bare, unpassivated NiSi(010) (space group No. 62, Pnma setting, b shortest), surface Si atom (bonded to 4 Ni and Si, and to W of the adsorbate; 0.2 Å above the adsorbate-free surface's top heavy atom) beside reacted WOCl4 (split into Cl3OW (on Ni and Si) and Cl (on Si)), 0.89 nm⁻² coverage / r²SCAN on r²SCAN+rVV10 geometries (remark: the thin slab distorts; the surface is metastable, as it has a lower form; other products may be lower) / Bader charge of Si (ground state) 0.32 e / Bader charge of Si (with the core hole, counting its charge) -0.54 e